DFT results

* CaEuBr4 (space group P2/m): HSE06 calculated layer band gap 3.53 eV
* AuSbSe (space group Pc): HSE06 calculated layer band gap 1.86 eV
* C7H6CuN5 (space group P21): HSE06 calculated layer band gap 3.01 eV
* PS2 (space group C2): HSE06 calculated layer band gap 3.24 eV
* Pb2ZnO2Br2 (space group C2/m): HSE06 calculated layer band gap 3.94 eV
* MnS2 (space group C2/m): r²SCAN+rVV10 calculated layer band gap 0.62 eV
* USb2O6 (space group C2/m): HSE06 calculated layer band gap 3.79 eV
* ZrTeSe2 (space group P21/m): HSE06 calculated layer band gap 0.55 eV
* C14H12FeN2O6 (space group C2/c): HSE06 calculated layer band gap 2.51 eV
* TlReOCl4 (space group C2/m): r²SCAN+rVV10 calculated layer band gap 0.59 eV, calculated layer least direct gap 0.64 eV, calculated layer band gap with spin-orbit coupling 0.48 eV
* ZnAu2F8 (space group C2/m): HSE06 calculated layer band gap 3.99 eV
* SnHPO3 (space group Cc): HSE06 calculated layer band gap 5.17 eV
* Ag2ThBr8 (space group C2/m): r²SCAN+rVV10 calculated layer band gap 1.87 eV, calculated layer band gap with spin-orbit coupling 1.85 eV
* NaSCN·2H2O (space group P-1): HSE06 calculated layer band gap 5.21 eV
* Ti3SbS8 (space group R-3m): r²SCAN+rVV10 calculated layer band gap 0.00 eV
* MnS2O6F2 (space group P-3): HSE06 calculated layer band gap 6.53 eV